We ran DFT (PBEsol) on CdZnTi2O6 (R3) (-1% biaxial strain in the (0001) plane) and found that its atomic volume is 10.8 Å^3/atom. We ran DFT (PBEsol) on ScTaPd6 (P4/mmm, no. 123) (+1.5% uniaxial strain along [110]) and found that its average Poisson strain is -0.426 %. When CoFeNi6 (Cmmm, no. 65) is calculated with SevenNet-0 (machine-learned potential) (remark: without LO-TO splitting), the highest-frequency Γ mode without LO–TO splitting is 297 cm-1. We ran PBE+D3(BJ) on ordered AlSe0.75S0.25 (P3m1, no. 156) and found that its E_form is -0.71 eV/atom. When Sn2C3Si3 (P3m1) is calculated with DFT-LDA, the DOS within ~0.2 eV of EF is 0.213 states/eV per atom. When Cd2SeTe (Cm) (-2% biaxial strain in the (001) plane) is calculated with HSE06@PBE, the calculated direct gap Eg,dir is 1.065 eV. We ran DFT (PBEsol) on Sc6InN7 (R-3m) (remark: doubtful: the gap is so narrow that the bands may be inverted) and found that its electron effective mass m* is 0.31 m_0. When Ge2SbAsTe5 (P3m1, no. 156) is calculated with HSEsol (remark: doubtful: the step to a band edge, which was taken from another method's bands, may not hold here), the calculated band gap Eg is 0.36 eV. We ran DFT (PBE) on ordered Hf0.5Zr0.5SiO4 (I-4m2, no. 119) and found that its lattice constant a is 6.660 angstrom, its lattice constant c is 6.018 angstrom, its calculated density is 5.646 g/cm^3, its mean nearest-neighbour (NN) spacing is 1.723 angstrom, its shortest Hf nearest-neighbour distance is 2.142 angstrom and its d_max from Hf to its first coordination shell is 2.274 angstrom. We ran DFT (PBEsol) on In3GaN3As (Amm2, no. 38) and found that its atomic volume is 17.0 Å^3/atom. When FePt2Ni9 (P4/mmm) (+2% biaxial strain in the (110) plane) is calculated with DFT (PBE), the DOS within ~0.4 eV of EF is 1.238 states/eV per atom, the spin polarisation in the vicinity of the Fermi level is -56.33 % and the largest local magnetic moment (spin contribution) is 2.847 μB. We ran DFT (r2SCAN) on PbSc2B2O7 (R32, no. 155) (remark: doubtful) and found that its electron effective mass m* is 1.98 m_0.